{"compound": "Zr₆In₅Al", "space_group": "Immm", "method": "r2SCAN", "abs. cross section per particle volume (small sphere in water, 400–700 nm) [μm²/μm³]": 14, "abs. cross section per particle volume (small sphere in water, 700–1350 nm) [μm²/μm³]": 6.7}
{"compound": "Ba₂NiPtO₆", "space_group": "Fm-3m", "method": "r²SCAN+U", "abs. cross section per particle volume (small sphere in water, 400–700 nm) [μm²/μm³]": 9.9, "abs. cross section per particle volume (small sphere in water, 700–1350 nm) [μm²/μm³]": 11}
{"compound": "HfTi₅Fe₆", "space_group": "Cmmm", "method": "r2SCAN", "abs. cross section per particle volume (small sphere in water, 400–700 nm) [μm²/μm³]": 6.7, "abs. cross section per particle volume (small sphere in water, 700–1350 nm) [μm²/μm³]": 2.6}
{"compound": "Mg₂Pd₅", "space_group": "C2/c", "method": "r2SCAN", "abs. cross section per particle volume (small sphere in water, 400–700 nm) [μm²/μm³]": 19, "abs. cross section per particle volume (small sphere in water, 700–1350 nm) [μm²/μm³]": 4.9}
{"compound": "SnRuS", "space_group": "P2₁/c", "method": "r2SCAN", "abs. cross section per particle volume (small sphere in water, 400–700 nm) [μm²/μm³]": 11, "abs. cross section per particle volume (small sphere in water, 700–1350 nm) [μm²/μm³]": 7.2}
{"compound": "barium monogermanide (BaGe)", "space_group": "I4₁/amd", "method": "r2SCAN", "abs. cross section per particle volume (small sphere in water, 400–700 nm) [μm²/μm³]": 14, "abs. cross section per particle volume (small sphere in water, 700–1350 nm) [μm²/μm³]": 5.9}
{"compound": "ZrNbW₄", "space_group": "F-43m", "method": "r2SCAN", "abs. cross section per particle volume (small sphere in water, 400–700 nm) [μm²/μm³]": 8.2, "abs. cross section per particle volume (small sphere in water, 700–1350 nm) [μm²/μm³]": 3.1}
{"compound": "Ba₆AgAu₅", "space_group": "Immm", "method": "r2SCAN", "abs. cross section per particle volume (small sphere in water, 400–700 nm) [μm²/μm³]": 33, "abs. cross section per particle volume (small sphere in water, 700–1350 nm) [μm²/μm³]": 16}
{"compound": "ThPtAl4Ge2", "space_group": "R-3m", "method": "r2SCAN", "abs. cross section per particle volume (small sphere in water, 400–700 nm) [μm²/μm³]": 13, "abs. cross section per particle volume (small sphere in water, 700–1350 nm) [μm²/μm³]": 5.2}
{"compound": "Ni₂PtGe", "space_group": "P4/mmm", "method": "r2SCAN", "abs. cross section per particle volume (small sphere in water, 400–700 nm) [μm²/μm³]": 13, "abs. cross section per particle volume (small sphere in water, 700–1350 nm) [μm²/μm³]": 2.0}
{"compound": "Mn₂TaGe", "space_group": "I4/mmm", "method": "r2SCAN", "abs. cross section per particle volume (small sphere in water, 400–700 nm) [μm²/μm³]": 13, "abs. cross section per particle volume (small sphere in water, 700–1350 nm) [μm²/μm³]": 3.5}
{"compound": "PtCu₂Au₅", "space_group": "Pbam", "method": "r2SCAN", "abs. cross section per particle volume (small sphere in water, 400–700 nm) [μm²/μm³]": 22, "abs. cross section per particle volume (small sphere in water, 700–1350 nm) [μm²/μm³]": 4.0}
{"compound": "La₃ZnO", "space_group": "Imma", "method": "r²SCAN+rVV10", "abs. cross section per particle volume (small sphere in water, 400–700 nm) [μm²/μm³]": 23, "abs. cross section per particle volume (small sphere in water, 700–1350 nm) [μm²/μm³]": 5.0}
{"compound": "Rh₃ZnC", "space_group": "Pm-3m", "method": "r2SCAN", "abs. cross section per particle volume (small sphere in water, 400–700 nm) [μm²/μm³]": 14, "abs. cross section per particle volume (small sphere in water, 700–1350 nm) [μm²/μm³]": 3.6}
{"compound": "V₄Ni₅", "space_group": "I4/mmm", "method": "r2SCAN", "abs. cross section per particle volume (small sphere in water, 400–700 nm) [μm²/μm³]": 8.7, "abs. cross section per particle volume (small sphere in water, 700–1350 nm) [μm²/μm³]": 3.1}
{"compound": "La₂PtSi₃", "space_group": "P6/mmm", "method": "r2SCAN", "abs. cross section per particle volume (small sphere in water, 400–700 nm) [μm²/μm³]": 13, "abs. cross section per particle volume (small sphere in water, 700–1350 nm) [μm²/μm³]": 5.3}
{"compound": "BaSbP", "space_group": "P2₁/m", "method": "r²SCAN+rVV10", "abs. cross section per particle volume (small sphere in water, 400–700 nm) [μm²/μm³]": 18, "abs. cross section per particle volume (small sphere in water, 700–1350 nm) [μm²/μm³]": 3.3}
{"compound": "Mg₅Rh₆In", "space_group": "Immm", "method": "r2SCAN", "abs. cross section per particle volume (small sphere in water, 400–700 nm) [μm²/μm³]": 23, "abs. cross section per particle volume (small sphere in water, 700–1350 nm) [μm²/μm³]": 7.0}
{"compound": "Y₃S₄", "space_group": "C2/m", "method": "r2SCAN", "abs. cross section per particle volume (small sphere in water, 400–700 nm) [μm²/μm³]": 3.5, "abs. cross section per particle volume (small sphere in water, 700–1350 nm) [μm²/μm³]": 23}
{"compound": "La₂PtAgZn", "space_group": "P2₁/m", "method": "r2SCAN", "abs. cross section per particle volume (small sphere in water, 400–700 nm) [μm²/μm³]": 24, "abs. cross section per particle volume (small sphere in water, 700–1350 nm) [μm²/μm³]": 5.4}
{"compound": "Mg₃Ga₄Ge₂", "space_group": "P-62m", "method": "r2SCAN", "abs. cross section per particle volume (small sphere in water, 400–700 nm) [μm²/μm³]": 7.0, "abs. cross section per particle volume (small sphere in water, 700–1350 nm) [μm²/μm³]": 3.9}
{"compound": "Zr4RhZn", "space_group": "I422", "method": "r2SCAN", "abs. cross section per particle volume (small sphere in water, 400–700 nm) [μm²/μm³]": 15, "abs. cross section per particle volume (small sphere in water, 700–1350 nm) [μm²/μm³]": 4.1}
{"compound": "Zr₅Ni₄P₄", "space_group": "I4/m", "method": "r2SCAN", "abs. cross section per particle volume (small sphere in water, 400–700 nm) [μm²/μm³]": 14, "abs. cross section per particle volume (small sphere in water, 700–1350 nm) [μm²/μm³]": 6.1}
{"compound": "Zr₄Ru₃Ir", "space_group": "Pmmm", "method": "r2SCAN", "abs. cross section per particle volume (small sphere in water, 400–700 nm) [μm²/μm³]": 12, "abs. cross section per particle volume (small sphere in water, 700–1350 nm) [μm²/μm³]": 5.3}